r2SCAN predicts that a neutral C vacancy (V_{C}) in Sc3C (space group No. 166) (36-atom cell) has a DOS within ~0.4 eV of EF of 1.158 states/eV per atom.
r2SCAN gives the (110) surface of Ir7Rh3 (space group C2/m) (11.0 Å film) an average distance from each atom to its closest neighbor of 2.630 Å, a geometric slab thickness excluding atomic radii of 9.971 Å and a minimum distance between any two atoms of 2.580 Å.
r2SCAN gives Mn substituting for Ni (14-fold site) in ScNi5Al4 (space group P4/mmm) (1 in 20) a DOS within ~0.4 eV of EF of 0.463 states/eV per atom.
HISS gives the (11-20) facet of Rb4KH5 (space group No. 166) (6.2 Å film) a computed VBM–CBM gap of 3.29 eV.
HISS gives Nb replacing Ti (Nb_{Ti}) in TiWPt2Si4 (space group No. 123) (1 in 4) a DOS within ~0.4 eV of EF of 0.319 states/eV per atom.
r2SCAN+rVV10 predicts that Sn3Bi12S19Cl2 (space group P31m) (far pair) (remark: doubtful) has a pair association energy (negative favors association) of 0.318 eV.
rVV10 predicts that PdSnSe4 (space group No. 10) has a volume per atom of 23.6 A^3/atom.
HSE06 predicts that the (100) surface of CdGeO3 perovskite (space group Pnma) (10.6 Å film) has an ionization potential (IP) of 6.84 eV.
HISS gives the (100) facet of YInV2O8 (space group No. 119) (7.0 Å film) (remark: doubtful: it includes the strain energy of another functional's geometry) a specific surface energy of 0.56 J/m².
r2SCAN predicts that Pb replacing Na (Pb_{Na}) (site 1 of 2) in Na4TlI5 (space group No. 71) (1 in 12) has a computed widest gap in the density of states around EF of 2.341 eV and a computed E_gap (HOMO-LUMO) of 0.473 eV.
r2SCAN+rVV10 gives the (100) facet of Co2WSi2 (space group No. 139) (3.5 Å film) a magnetic moment of 0.59 Bohr magnetons per atom.
r2SCAN gives Pt substituting for Ti (3-fold site) in Ti3C2Si (space group P63/mmc) (1 in 24) an a-axis length of 3.064 Å, a unit-cell edge length c of 17.68 Å, a doped-site bond distance d_avg, averaged over the 3 nearest neighbours of 2.201 Å and a change in cell volume per atom of -0.191 %.
PBEsol predicts that the (100) surface of V7Co (space group I4/mmm) (6.2 Å film) has a specific surface energy of 2.92 J/m².
HSE06 predicts that the (110) facet of AgCu6 (space group No. 71) (4.2 Å film) (remark: doubtful) has a DOS within ~0.2 eV of EF of 0.268 states/eV per atom.
r2SCAN predicts that Cu replacing Mg (Cu_{Mg}) (next to 3 Ga, 2 Mg and 3 Zn) in Mg10Zn3Ga3 (space group No. 189) (1 in 20) (remark: doubtful) has a DOS within ~0.4 eV of EF of 0.345 states/eV per atom.
r2SCAN gives a neutral C vacancy (V_{C}) (site 1 of 5) in TaNbC2 (space group No. 2) (32-atom cell) a DOS within ~0.4 eV of EF of 0.343 states/eV per atom.
r2SCAN+D3(BJ) gives Br replacing S (Br_{S}) (site 4 of 4) in Ta2WVS8 (space group No. 187) (1 in 24) an a-axis length of 3.257 Å, a unit-cell edge length c of 24.27 Å, a doped-site bond distance d_avg, averaged over the 3 nearest neighbours of 2.626 Å and a change in cell volume per atom of -0.368 %.
r2SCAN gives the (10-11) facet of Co2Sb3 (space group No. 167) (5.2 Å film) a computed VBM–CBM gap of 0.00 eV.
PBEsol predicts that the (010) surface of HfPdSi2 (space group Pmc21) (20.9 Å film) has a DOS within ~0.2 eV of EF of 0.570 states/eV per atom.
HSE06 predicts that the (100) surface of LaRhNiAl2 (space group P4/nmm) (8.5 Å film) has a DOS within ~0.2 eV of EF of 0.570 states/eV per atom.
r2SCAN+SOC predicts that a neutral Sn vacancy (V_{Sn}) in MgLa9Sn2 (space group No. 123) (24-atom cell, from the pure elements) (remark: doubtful: it includes the strain energy of another functional's geometry) has an E_form of 4.00 eV.
BEEF-vdW gives a neutral Ba vacancy (V_{Ba}) (site 1 of 2) in Ba3NiSb2O9 (space group No. 164) (30-atom cell) a total spin magnetic moment of the cell of 3.957 μ_B and a maximum local spin moment of 1.462 μ_B.
HSE06 gives the (110) facet of BiAsSe (space group No. 62) (5.2 Å film) a computed min. direct gap of 1.600 eV.
HSE06 gives the (100) facet of La2Pt2In (space group No. 127) (11.8 Å film) (remark: doubtful: it includes the strain energy of another functional's geometry) a specific surface energy of 1.22 J/m².
GAM predicts that the (100) facet of Ag2Ga2SSe3 (space group No. 5) (16.3 Å film) has an ionization potential (IP) of 5.98 eV.
EAM (force field) predicts that the (001) facet of Zr2Ni7 (space group No. 12) (6.0 Å film) has a specific surface energy of 2.03 J/m².
r2SCAN gives the (001) facet of AuSbS2 (space group No. 2) (11.9 Å film) a specific surface energy of 0.20 J/m².
HSE06 gives the (010) surface of Fr2Zn2Te3 (space group C2/m) (4.5 Å film) (remark: doubtful: the cells may differ in a second way, such as a distortion that only some of them made, so their differences needn't come from the stated change) a computed min. direct gap of 2.759 eV.
PBEsol gives a neutral As vacancy (V_{As}) in a sheet of SiAsS (36-atom cell) (remark: doubtful: the moment doesn't fit the electron count, so bands are partly filled on this k-mesh) a computed widest gap in the density of states around EF of 0.707 eV and a computed E_gap (HOMO-LUMO) of 0.000 eV.
HSE06 predicts that CaPbMo2O8 (space group No. 82) has a direction-averaged hole mass mh (harmonic mean) of 1.837 mₑ and an alloy formation enthalpy from the I41/a parent compounds CaMoO4 and PbMoO4 of 9.667 meV per atom.
PET-MAD-S 1.6+D3(BJ) (machine-learned potential) predicts that the (110) facet of MgCd2Te3 (space group No. 36) (9.0 Å film) has a specific surface energy of 0.39 J/m².
PBEsol gives Nb5W2 (space group No. 139) a volume per atom of 16.9 A^3/atom.